First-principles data

parallel bilayer of CdI2-type PbBr2 in AbC CaB stacking, stacking sequence read from the bottom up, capital letters denote anions by HSE06-D3(BJ) on r2SCAN+rVV10 geometries (remark: not checked against measurements; sensitive to the layer spacing, which this method didn't relax) => energy relative to AbC AbC stacking 108.74 meV per unit cell
the reaction SiH2I2* → SiH2I* + I* on Si-terminated Mo3Si(110) precovered with 14.8 F per nm², 1.35 nm² cell by r2SCAN+rVV10//rev-vdW-DF2 (remark: the same calculation in rev-vdW-DF2 missed its lab check on clean surfaces' barriers; the layer has a lower arrangement that the search missed; the surface itself rearranges; counts from the reactant's rearranged layer; the top may be too high, as its layer is in a higher form than the reactant's; may include a further rebuilding of the surface; only an estimate, as no saddle converged; it binds differently on the clean surface) => energy of the transition state less that on the clean surface, both relative to the gas 3.62 eV
amorphous InGaZnO4 (cooled at 3 K/ps), O atom (bonded to 1 In and 3 Zn at 1.91 to 2.17 Å), defect-free, quenched sample 6 by r²SCAN (remark: such values missed their lab check; a learned potential made the glass) => quadrupole coupling C_Q of ¹⁷O 1.62 MHz, field-gradient asymmetry η 0.67
perovskite BaZrO3 with 1 In for Zr and 1 interstitial H in 8 formula units, lowest arrangement found, stress-free, space group Pm, pseudocubic axes a ≤ b ≤ c by LDA (remark: not checked against measurements) => lattice constant a 4.127 Å, lattice constant b 4.159 Å, lattice constant c 4.178 Å, volume per formula unit 71.71 Å³, mean bond angle at the anions that join octahedra 169.8 degrees, largest deviation of a cell angle from 90° 0.4 degrees
amorphous In-Zn oxide (In:Zn = 2:1), O atom (neighbours In at 2.15 Å (which has 6 O), In at 2.17 Å (5 O), In at 2.28 Å (6 O), In at 2.37 Å (5 O); 2.5 Å from the defect) at an O vacancy (charge +2; the missing O was bonded to 3 In; nearest metals In at 2.3 Å, In at 2.7 Å, In at 2.8 Å, Zn at 2.9 Å and Zn at 3.0 Å) by r2SCAN with a full core hole (remark: such values missed their lab check; a learned potential made the glass; includes a lasting rearrangement of the glass) => shift of the onset of the O K-edge absorption (relative to the same atom without the defect) -0.61 eV, shift of the centroid of the O K-edge absorption (relative to the same atom without the defect) -0.38 eV
beta-Ga2O3 (C2/m), K on Ga's site, on the Ga site with 6 O neighbours at a mean 2.00 Å, net spin 0 μB at charge 0 and 1 μB at charge -1 by DD-r2SCAN (remark: a lower electronic state was found; one charge is never the lowest (negative U); one vibration describes it poorly; the host also self-traps holes; from an extrapolated curve; such barriers missed their lab check, and real ones can be far lower) => Marcus capture barrier (hole capture at charge -1) 0.21 eV
R3m phase of InGaZnO4 with lutetium impurities occupying 6.25% of the gallium lattice sites (7.7×10²⁰ per cm³), crystal with separate Ga and Zn layers, neutral dopants in a periodic supercell, undoped r2SCAN lattice parameters, without SOC by TASK on r2SCAN geometries (remark: the same calculation in HSE06 missed its lab check) => calculated change in the band gap on doping (between the host-like band edges) 0.060 eV
α-cristobalite SiO2(101) slab with F coverage 4.9 nm⁻² and 0.6 nm⁻² of additional HF, recoil ejection of OH from the surface, center-of-mass impulse on OH along the outward normal, with its O atom 0.61 Å below the highest atom and 1 O-Si bond to the substrate, cell area 1.63 nm², T = 0 K by r2SCAN molecular dynamics (remark: not checked against measurements; the threshold for a recoil of one of its atoms alone could be quite different) => threshold recoil energy 8.00 eV, ratio of the threshold recoil energy to the frozen-atom removal energy 1.34